First-principles data

When Hg3Mg4S3Te4 [R3m] is calculated with PET-OMat-S (machine-learned potential), the enthalpy of formation is -0.66 eV atom⁻¹.
We ran WC on MnNiSi4 [P4/mmm] (remark: doubtful: it includes the strain energy of another functional's geometry) and found that its enthalpy of formation is -0.33 eV atom⁻¹.
When tetragonal ordered In₀.₇₅Al₀.₂₅Sb [P4/mmm, no. 123] is calculated with r2SCAN, the enthalpy of formation is -0.02 eV atom⁻¹.
We ran LDA on monoclinic barium strontium tin selenide (BaSrSn₂Se₄) [P2/m, no. 10] and found that its enthalpy of formation is -1.20 eV atom⁻¹.
When tetragonal manganese cobalt zirconium silicide (MnCoZrSi₂) [I4̄m2, no. 119] is calculated with PBEsol, the enthalpy of formation is -0.72 eV atom⁻¹.
We ran r2SCAN on cubic MgPd₂Ga intermetallic [Fm3̄m, no. 225] and found that its enthalpy of formation is -0.71 eV atom⁻¹.
When orthorhombic barium copper bismuth antimonide (BaCu₂BiSb) [Pmmn, no. 59] is calculated with r2SCAN, the enthalpy of formation is -0.50 eV atom⁻¹.
We ran LDA on cubic RuAl₂ intermetallic [Fm3̄m, no. 225] and found that its enthalpy of formation is -0.30 eV atom⁻¹.
We ran HSE06 on tetragonal LiIn₃P₂Te₂ [P4̄m2, no. 115] and found that its enthalpy of formation is -0.53 eV atom⁻¹.
When Mn6WFe [Amm2] is calculated with PET-OMat-S (machine-learned potential), the enthalpy of formation is 0.07 eV atom⁻¹.
When tetragonal MgPt₅Sn intermetallic [P4/mmm, no. 123] is calculated with HSE06, the enthalpy of formation is -0.61 eV atom⁻¹.
We ran PBEsol on rhombohedral NaYSSe [R3m, no. 160] and found that its enthalpy of formation is -1.80 eV atom⁻¹.
We ran PET-OMat-S (machine-learned potential) on monoclinic Co₃Pt₃Cu intermetallic [Cm, no. 8] and found that its enthalpy of formation is -0.04 eV atom⁻¹.
We ran PBEsol on TlTaF6 [R-3m] and found that its enthalpy of formation is -2.88 eV atom⁻¹.
When UPdAs2 [P4/nmm] is calculated with LDA (remark: doubtful: it includes the strain energy of another functional's geometry), the enthalpy of formation is -0.60 eV atom⁻¹.
When tetragonal lithium aluminum disulfide [I4̄2d, no. 122] is calculated with MS2 (remark: doubtful: it includes the strain energy of another functional's geometry), the enthalpy of formation is -1.43 eV atom⁻¹.
When tetragonal Pt₂RhCo₄Ni intermetallic [P4/mmm, no. 123] is calculated with PBEsol, the enthalpy of formation is -0.02 eV atom⁻¹.
When tetragonal titanium telluride (Ti₅Te₄) [I4/m, no. 87] is calculated with r2SCAN (remark: doubtful: it includes the strain energy of another functional's geometry), the enthalpy of formation is -0.76 eV atom⁻¹.
When orthorhombic BaPdBi₂ intermetallic [Cmcm, no. 63] is calculated with PBEsol, the enthalpy of formation is -0.69 eV atom⁻¹.
When orthorhombic Ru₃Rh₄Co intermetallic [Amm2, no. 38] is calculated with r2SCAN, the enthalpy of formation is 0.09 eV atom⁻¹.
When BaGa2B2O7 [R32] is calculated with PBEsol, the enthalpy of formation is -2.40 eV atom⁻¹.
When tetragonal ordered Ta₀.₂Nb₀.₈ [I4/m, no. 87] is calculated with MACE-MPA-0 (machine-learned potential), the enthalpy of formation is 0.00 eV atom⁻¹.
We ran MACE-MPA-0 (machine-learned potential) on cubic neptunium monosulfide [Pm3̄m, no. 221] and found that its enthalpy of formation is -1.06 eV atom⁻¹.
We ran r2SCAN-L on tetragonal Ca₂Ag intermetallic [I4/mmm, no. 139] (remark: doubtful: it includes the strain energy of another functional's geometry) and found that its enthalpy of formation is -0.19 eV atom⁻¹.
We ran optB86b-vdW on trigonal MoNbSeTe₃ [P3m1, no. 156] (remark: doubtful: it includes the strain energy of another functional's geometry) and found that its enthalpy of formation is -0.43 eV atom⁻¹.
We ran SevenNet-l3i5 (machine-learned potential) on tetragonal La₂SbO₂ [I4/mmm, no. 139] and found that its enthalpy of formation is -2.73 eV atom⁻¹.
When rhombohedral NbS₂H [R3m, no. 160] is calculated with r2SCAN (remark: doubtful: it includes the strain energy of another functional's geometry), the enthalpy of formation is -1.00 eV atom⁻¹.
We ran RPA@r2SCAN on Sc2AuAl [P4/mmm] and found that its enthalpy of formation is -0.62 eV atom⁻¹.
We ran PBEsol on cubic Ba₂AsTaO₆ [Fm3̄m, no. 225] and found that its enthalpy of formation is -2.60 eV atom⁻¹.
When cubic lead scandium bismuth oxide (Pb₂ScBiO₆) [Fm3̄m, no. 225] is calculated with WC, the enthalpy of formation is -1.62 eV atom⁻¹.
When CaAl2O4 [P21/m] is calculated with r2SCAN, the enthalpy of formation is -3.38 eV atom⁻¹. As measured, CaAl2O4 (P21/c) has a formation enthalpy of -2326.3 kJ/mol (298.15 K).
When Zr3NbAl2C2 [P-3m1] is calculated with r2SCAN (remark: doubtful: it includes the strain energy of another functional's geometry), the enthalpy of formation is -0.73 eV atom⁻¹.